The (100) surface of YPt3As (space group I4mm) (8.0 Å film) was studied in MS-B86bl, where its work function φ equals 3.8 eV.
Within optB88-vdW, iodine substituting for sulfur (site 3 of 6) in hafnium tantalum tin sulfide (HfTaSnS6) (space group P3m1) (sublattice concentration 1/24) is found to have an electronic density of states near the Fermi level (within about 0.4 eV) of 0.332 states/eV per atom.
Within WC, a neutral hydrogen interstitial in magnesium cadmium mercury sulfide (MgCd2HgS4) (space group Pm) (periodic cell with 32 atoms) is found to have a theoretical largest gap near EF of 1.114 eV and a theoretical HOMO-LUMO energy gap ΔEHL of 0.000 eV.
Within r²SCAN, B2 rhodium aluminide (space group Pm-3m) is found to have a bulk modulus of 216 GPa.
Au4Ag3 (space group Immm) was studied in PBEsol, where its theoretical energy band gap equals 0.0 eV.
A neutral vacant rubidium site in rubidium platinum selenide (RbPt2Se3) (space group R-3m) (vs. pure elements, 24 atoms/cell) was studied in PET-OMat-S (machine-learned potential), where its defect formation energy equals 2.3 eV.
The (100) surface of BaMg2AgZn (space group I4mm) (4.6 Å film) was studied in optB86b-vdW, where its work function φ equals 3.0 eV.
Iron substituting for cobalt in Mn2CoAl intermetallic (space group P4mm) (sublattice concentration 1/8) was studied in r²SCAN, where its electronic density of states near the Fermi level (within about 0.4 eV) equals 0.701 states/eV per atom, its spin polarisation in the vicinity of the Fermi level equals -24.78 %, its total spin moment ms of the cell equals 62.84 μ_B and its maximum site-projected spin moment equals 3.441 μ_B.
Within PBEsol, a (010) film of MgLa2IrO6 (about 8 Å thick, with Se for the outermost O) (remark: doubtful) is found to have an electronic density of states near the Fermi level (within about 0.2 eV) of 0.188 states/eV per atom and a spin polarisation in the vicinity of the Fermi level of 52.19 %.
CoPdNi2 intermetallic (space group P-6m2) was studied in BEEF-vdW, where its electronic density of states near the Fermi level (within about 0.2 eV) equals 1.269 states/eV per atom, its average Fermi velocity equals 2.688 10⁵ m/s, its spin polarisation in the vicinity of the Fermi level equals -72.94 % and its maximum site-projected spin moment equals 1.795 μ_B.
Within PBEsol, nitrogen substituting for oxygen (site 2 of 2) in tin(II) oxide (space group P212121) (sublattice concentration 1/16) is found to have a unit-cell edge length a of 5.014 angstrom, a length of lattice vector b of 5.132 angstrom, a lattice parameter c of 11.96 angstrom, an average distance from the dopant site to its 3 nearest neighbors of 2.076 angstrom and a lattice volume change on a per-atom basis of 1.002 %.
A neutral H interstitial in HfTiBr6 (space group P-31m) (24-atom cell) was studied in r²SCAN, where its electronic density of states near the Fermi level (within about 0.4 eV) equals 0.221 states/eV per atom, its spin polarisation in the vicinity of the Fermi level equals 35.14 %, its total spin moment ms of the cell equals 2.903 μ_B and its maximum site-projected spin moment equals 1.414 μ_B.
The (11-20) surface of PbSnO3 (space group R-3) (10.9 Å film) was studied in SevenNet-0 (machine-learned potential), where its γ_surf equals 0.5 J m-2.
Within PET-OMat-S (machine-learned potential), PtPdV6SiGe3 (space group Pm) is found to have a volume per atom of 14 Å^3/atom.
Zn substituting for In (next to 3 P and 1 Sb) in In4P2AsSb (space group P3m1) (1 in 16) was studied in r2SCAN+D3(BJ)-ATM (remark: doubtful: the moment doesn't fit the electron count, so bands are partly filled on this k-mesh), where its theoretical HOMO-LUMO energy gap ΔEHL equals 0.000 eV.
Within TM, the (010) face of lead cadmium selenide (PbCd2Se3) (space group C2/c) (12.3 Å thick layer) (remark: doubtful: it includes the strain energy of another functional's geometry) is found to have a γ_surf of 0.4 J m-2.